Q: What does ωB97M-V/SMD//B3LYP-D4 give for the second transition state in the aqueous oxidation of the Si-Sb bond of SiH2(OH)-SbH2 (a cluster model of antimony-doped silicon) by H2O2 with HCl (3 further explicit waters, etchant at 1 mol/L, its parts already together, multistep oxidation; at this point: Sb-O forms, Si-Sb breaks, O-O breaks and 3 H transfers) (remark: probably too high, as this functional overestimates saddles with a long O-O bond)?
A: The Si(central)–Sb(leaving) Wiberg index is 0.74, the IAO charge on the central Si atom is 0.94 e and the IAO atomic charge on the departing Sb atom is 0.24 e.